Simulation summary

When a Sc atom occupying a Hf lattice site in HfSi2 (C2/c, no. 15) (1 in 10) is calculated with HSE06, the substitution energy is -0.2 eV.

We ran PBEsol on a Sc atom occupying a Bi lattice site in anti-ThCr2Si2-type La2BiO2 (1 in 5) and found that its substitution energy is 2.5 eV.

We ran r2SCAN+rVV10 on a Mn atom occupying a W lattice site (site 1 of 2) in Ta3W2Mo2P7 (P3m1, no. 156) (1 in 6) and found that its substitution energy is 0.7 eV.

When an O atom occupying a S lattice site in Ag2CdSnS2Se2 (Fmm2, no. 42) (1 in 8) is calculated with LDA (remark: doubtful: it includes the strain energy of another functional's geometry), the substitution energy is -0.8 eV.

We ran r²SCAN on N substituting for C (site 2 of 3) in Ti4VAl2C3 (R3m) (1 in 12) and found that its substitution energy is -2.2 eV.

We ran SCAN+rVV10 on an Al atom occupying a Cr lattice site in BaCrS2 (P4/nmm, no. 129) (1 in 8) (remark: doubtful: it includes the strain energy of another functional's geometry) and found that its substitution energy is -0.3 eV.

We ran SOGGA on Si substituting for Sb in La5Ni2Sb (Fmmm) (1 in 4) (remark: doubtful: it includes the strain energy of another functional's geometry) and found that its substitution energy is 0.8 eV.

We ran PET-MAD-S 1.6 (machine-learned potential) on a Hf atom occupying a Sr lattice site (next to 3 Au and 4 Cu) in Sr2AuCu (P2_1/m, no. 11) (1 in 16) and found that its substitution energy is 1.7 eV.